compound & space group & system & functional & remark & result \\
\hline
PtNi2 & - & (001) film, ≈11-Å-thick layer & PBEsol & - & N(E) within ~0.2 eV of E_F 1.509 states/eV per atom; near-E_F spin polarization -62.58 %; maximum local spin moment 0.799 μB \\
Pd8Ag & - & (100) film, approximately 8 Å thick, {110} in cubic notation, with platinum replacing the outermost palladium & LDA & - & N(E) within ~0.2 eV of E_F 2.002 states/eV per atom \\
Rh6Zn5B & Immm & (001) surface, 6.1 Å film & r2SCAN & - & N(E) within ~0.2 eV of E_F 0.802 states/eV per atom \\
Sc5RuPd4 & P4/mmm & (110) surface, 9.1 Å film & r²SCAN+SOC & doubtful & N(E) within ~0.2 eV of E_F 0.565 states/eV per atom \\
YMnC2 & P63/mmc & (11-20) surface, 5.0 Å film & HSE06 & doubtful: the cells may differ in a second way, such as a distortion that only some of them made, so their differences needn't come from the stated change & N(E) within ~0.2 eV of E_F 0.163 states/eV per atom; near-E_F spin polarization -37.44 % \\
hexagonal TaVB4 (11-20) surface & P6/mmm & t_film = 6.1 Å & HSE12s & - & N(E) within ~0.2 eV of E_F 0.153 states/eV per atom \\
GaSnBi & - & (110) film, about 12 Å thick, with indium in place of the outermost gallium & r2SCAN & - & N(E) within ~0.2 eV of E_F 0.574 states/eV per atom \\
tetragonal Ti5Ru4Pd (101) surface & P4/mmm & t_film = 9.0 Å & EV93 & - & N(E) within ~0.2 eV of E_F 0.838 states/eV per atom \\
LaRuZn & - & (10-10) film, thickness ≈ 12 Å, indices referred to the ordered cell, Y substituted for the outermost La & optB88-vdW & - & N(E) within ~0.2 eV of E_F 0.680 states/eV per atom \\
rhombohedral Pt2Ag3 (10-11) surface & R-3m & t_film = 9.6 Å & HSE12s & - & N(E) within ~0.2 eV of E_F 0.344 states/eV per atom \\
YZrAs & - & (100) film, with a thickness of about 8 Å, orientation given in the ordered crystal's own axes & MS0 & - & N(E) within ~0.2 eV of E_F 1.119 states/eV per atom \\
tetragonal SrNiSi3 (100) surface & I4mm & t_film = 6.2 Å & MGGAC & doubtful & N(E) within ~0.2 eV of E_F 0.491 states/eV per atom \\
tetragonal WCu4Al3 & P4/mmm & - & HSE06 & - & N(E) within ~0.2 eV of E_F 0.143 states/eV per atom \\
Ta2VC2 & R-3m & (11-20) surface, 6.1 Å film & HISS+SOC & - & N(E) within ~0.2 eV of E_F 0.359 states/eV per atom \\
orthorhombic CuGe2As3 (100) surface & Imm2 & t_film = 5.9 Å & LDA & - & N(E) within ~0.2 eV of E_F 0.409 states/eV per atom \\
monoclinic Sb2AsSe2 & C2/m & - & rVV10 & - & N(E) within ~0.2 eV of E_F 0.040 states/eV per atom \\
Ta2Pd3 & I4/mmm & (110) surface, 6.0 Å film & HSEsol & - & N(E) within ~0.2 eV of E_F 0.595 states/eV per atom \\
tetragonal Cu5GaAl2 & I4/mmm & - & N12 & - & N(E) within ~0.2 eV of E_F 0.205 states/eV per atom \\
tetragonal Pd7GaAs2 (100) surface & I4/mmm & t_film = 3.9 Å & WC & - & N(E) within ~0.2 eV of E_F 0.564 states/eV per atom \\
Ca2Ag3In2 & C2/m & (100) surface, 5.1 Å film & r2SCAN & doubtful & N(E) within ~0.2 eV of E_F 0.504 states/eV per atom \\
RhZn & - & (110) film, about 10 Å thick, with Ni for the outermost Rh & PBEsol & - & N(E) within ~0.2 eV of E_F 0.559 states/eV per atom \\
Mg4Pt2GaSi & P-6m2 & (11-20) surface, 6.5 Å film & r2SCAN & - & N(E) within ~0.2 eV of E_F 0.469 states/eV per atom \\
tetragonal VMo4GeSi2 (101) surface & I4/mcm & t_film = 4.3 Å & HSE06 & - & N(E) within ~0.2 eV of E_F 0.406 states/eV per atom \\
ScPdAg & Cmcm & (001) surface, 10.7 Å film & HSE06 & - & N(E) within ~0.2 eV of E_F 0.415 states/eV per atom \\
AgZnTe2 & - & (110) film, about 9 Å thick, with selenium in place of the outermost tellurium & r2SCAN & doubtful: the cells may differ in a second way, such as a distortion that only some of them made, so their differences needn't come from the stated change & N(E) within ~0.2 eV of E_F 0.533 states/eV per atom \\
monoclinic Ca3Co4Ga2 (110) surface & C2/m & t_film = 7.6 Å & r2SCAN & - & N(E) within ~0.2 eV of E_F 0.539 states/eV per atom; near-E_F spin polarization -20.71 %; maximum local spin moment 1.870 μB \\
V3Mo & Immm & - & r2SCAN & - & N(E) within ~0.2 eV of E_F 1.245 states/eV per atom; average band velocity magnitude at E_F 3.432 10⁵ m/s \\
tetragonal U2Pt2In (100) surface & P4/mbm & t_film = 11.5 Å & PBEsol & not the ground state & N(E) within ~0.2 eV of E_F 2.573 states/eV per atom; near-E_F spin polarization 70.14 %; maximum local spin moment 2.328 μB \\
tetragonal Zr5MoRh4 & P4/mmm & - & vdW-DF2 & - & N(E) within ~0.2 eV of E_F 0.813 states/eV per atom \\
tetragonal SrCaAg & I4mm & - & LDA+SOC & - & N(E) within ~0.2 eV of E_F 0.892 states/eV per atom; average band velocity magnitude at E_F 4.022 10⁵ m/s \\
cubic Co4InS8 (001) surface & F-43m & t_film = 9.6 Å & HSE06 & - & N(E) within ~0.2 eV of E_F 0.259 states/eV per atom \\
monoclinic Ir3Cu4Al3 (100) surface & P2/m & t_film = 22.5 Å & PBEsol & - & N(E) within ~0.2 eV of E_F 0.487 states/eV per atom \\